DFT results

- monoclinic HfO2 (P21/c), vacancy of Hf next to a vacancy of O, on the O site with 3 Hf neighbours at a mean 2.08 Å, net spin 1 μB at charge +1 and 0 μB at charge 0: HISS (remark: the host also self-traps holes; such barriers missed their lab check, and real ones can be far lower) Marcus activation energy for hole capture by the defect in charge state 0 0.01 eV
- monoclinic zirconia (P21/c), C_O, O site, CN = 3 (Zr), d_avg = 2.09 Å, M = 1 μB (q = +5), 0 μB (q = +4), metastable at q = +4: DFT-HSE06 (remark: it has rearranged away from the named sites; one charge is never the lowest (negative U); such barriers missed their lab check, and real ones can be far lower) Marcus barrier for conduction-band electron capture by the +5 charge state 0.15 eV
- β-gallium oxide, V_Ga-H_i associate, Ga site, CN = 4 (O), d_avg = 1.84 Å, M = 1 μB (q = +1), 2 μB (q = 0), metastable at q = +1: DFT-HSE06 (remark: may be a broken-symmetry spin state; one charge is never the lowest (negative U); the spin is unsure; the carrier's state changes on the way, so the curve is extrapolated; such barriers missed their lab check, and real ones can be far lower) Marcus barrier for conduction-band electron capture by the +1 charge state 0.86 eV
- IGZO (P2/m), Li_Zn-N_O associate, ordered cation arrangement, at the O site with 2 Ga and 2 Zn nearest neighbours, mean distance 2.03 Å, net magnetization 2 μB in charge state +2 and 1 μB in charge state +1, metastable structure in charge state +1: DFT-HSE06 (remark: one charge is never the lowest (negative U); such barriers missed their lab check, and real ones can be far lower) Marcus barrier for conduction-band electron capture by the +2 charge state 0.03 eV, classical barrier for hole capture at charge state +1 (configuration-coordinate diagram) 0.02 eV, Marcus activation energy for hole capture by the defect in charge state +1 0.02 eV
- aluminum nitride, V_Al-V_N associate, net spin moment: 0 μB for charge +2, 1 μB for charge +1: DD-r2SCAN (remark: the spin is unsure; may be a broken-symmetry spin state; the carrier changes its orbital on the way; such barriers missed their lab check, and real ones can be far lower) Marcus activation energy for hole capture by the defect in charge state +1 0.28 eV
- ordered Hf0.5Zr0.5O2 (Pc), W_Hf-H_i associate, spin magnetic moments of 1 and 2 μB in charge states +2 and +1, respectively, metastable in charge state +2: DFT-HSE06 (remark: the pair isn't bound at some charges; the host also self-traps holes; such barriers missed their lab check, and real ones can be far lower) Marcus activation energy for hole capture by the defect in charge state +1 1.34 eV
- 4H-silicon carbide, Fe_Si, Si_h site, net magnetic moment 3 μB when the charge is +1 and 4 μB when it is 0: DFT-r2SCAN (remark: the spin is unsure; a lower electronic state was found; the carrier changes its orbital on the way; such barriers missed their lab check, and real ones can be far lower) Marcus activation energy for hole capture by the defect in charge state 0 0.01 eV